DFT results

Within PET-OMat-S (machine-learned potential), tetragonal In$_{2}$AlP$_{2}$As in I-4m2 is found to have an elastic stiffness constant C$_{44}$ of 42.57 GPa, a ν (Hill average) of 0.274, an empirical Vickers hardness estimate of 4.973 GPa, a v$_{L}$ (polycrystal) of 4.962 km s⁻¹, a S-wave velocity of the polycrystalline material of 2.767 km s⁻¹ and a θ$_{D}$^el of 312.4 K.
tetragonal HfSiC$_{2}$ in P-4m2 was studied in PW91, where its elastic stiffness constant C$_{44}$ equals 27.18 GPa, its ν (Hill average) equals 0.378, its v$_{L}$ (polycrystal) equals 5.594 km s⁻¹, its S-wave velocity of the polycrystalline material equals 2.481 km s⁻¹ and its θ$_{D}$^el equals 352.2 K.
rhombohedral WMoGe in R3m was studied in PET-OMat-S (machine-learned potential), where its elastic stiffness constant C$_{44}$ equals 55.54 GPa, its ν (Hill average) equals 0.326, its v$_{L}$ (polycrystal) equals 4.493 km s⁻¹, its S-wave velocity of the polycrystalline material equals 2.281 km s⁻¹ and its θ$_{D}$^el equals 302.0 K.
B1 strontium telluride (under 1 GPa pressure) was studied in GGA-PBEsol, where its elastic stiffness constant C$_{44}$ equals 14.76 GPa, its ν (Hill average) equals 0.258, its v$_{L}$ (polycrystal) equals 3.734 km s⁻¹, its S-wave velocity of the polycrystalline material equals 2.132 km s⁻¹ and its θ$_{D}$^el equals 215.6 K.
TiTaNb2C4 in I-4m2 was studied in PET-OMAD-S (machine-learned potential), where its elastic stiffness constant C$_{44}$ equals 118.9 GPa, its ν (Hill average) equals 0.262, its v$_{L}$ (polycrystal) equals 7.326 km s⁻¹, its S-wave velocity of the polycrystalline material equals 4.158 km s⁻¹ and its θ$_{D}$^el equals 624.0 K.
Within PET-OMAD-S (machine-learned potential), tetragonal BaClI in P4/nmm is found to have an elastic stiffness constant C$_{44}$ of 10.88 GPa, a ν (Hill average) of 0.306, a v$_{L}$ (polycrystal) of 2.955 km s⁻¹, a S-wave velocity of the polycrystalline material of 1.562 km s⁻¹ and a θ$_{D}$^el of 160.0 K.
CaAl2Si2-type BaCd$_{2}$As$_{2}$ was studied in PET-OMAD-S (machine-learned potential), where its elastic stiffness constant C$_{44}$ equals 23.51 GPa, its ν (Hill average) equals 0.267, its v$_{L}$ (polycrystal) equals 3.585 km s⁻¹, its S-wave velocity of the polycrystalline material equals 2.023 km s⁻¹ and its θ$_{D}$^el equals 223.9 K.
CaZnSbF in P4/nmm was studied in GGA-PBEsol, where its elastic stiffness constant C$_{44}$ equals 5.53 GPa and its v$_{L}$ (polycrystal) equals 3.792 km s⁻¹.
Within PET-OMAD-S (machine-learned potential), BAl2P2As in I-4m2 is found to have an elastic stiffness constant C$_{44}$ of 57.91 GPa, a ν (Hill average) of 0.284, an empirical Vickers hardness estimate of 7.305 GPa, a v$_{L}$ (polycrystal) of 7.166 km s⁻¹, a S-wave velocity of the polycrystalline material of 3.938 km s⁻¹ and a θ$_{D}$^el of 499.7 K.
When GeO2 (P42/mnm) is measured, the C44 is 161.5 GPa (rutile structure, 298 K), the Poisson's ratio is 0.26 (tetragonal, isotropic average), the longitudinal speed of sound is 8.56 km/s (rutile, 293 K, Hill average of single-crystal elastic constants, ultrasonic pulse), the transverse speed of sound is 4.85 km/s (rutile, polycrystal) and the Debye temperature is 870 K (tetragonal). rutile germanium dioxide in P4$_{2}$/mnm was studied in PET-OMAD-S (machine-learned potential), where its elastic stiffness constant C$_{44}$ equals 145.7 GPa, its ν (Hill average) equals 0.263, its v$_{L}$ (polycrystal) equals 8.050 km s⁻¹, its S-wave velocity of the polycrystalline material equals 4.563 km s⁻¹ and its θ$_{D}$^el equals 715.2 K.
trigonal HgCdS$_{2}$ in P3m1 was studied in GGA-PBEsol, where its elastic stiffness constant C$_{44}$ equals 13.73 GPa, its ν (Hill average) equals 0.377, its v$_{L}$ (polycrystal) equals 3.635 km s⁻¹, its S-wave velocity of the polycrystalline material equals 1.616 km s⁻¹ and its θ$_{D}$^el equals 185.3 K.
Within PET-OMAD-S (machine-learned potential), tetragonal TaNbRu$_{2}$ in P4/mmm is found to have an elastic stiffness constant C$_{44}$ of 66.53 GPa, a ν (Hill average) of 0.355, a v$_{L}$ (polycrystal) of 5.155 km s⁻¹, a S-wave velocity of the polycrystalline material of 2.444 km s⁻¹ and a θ$_{D}$^el of 327.9 K.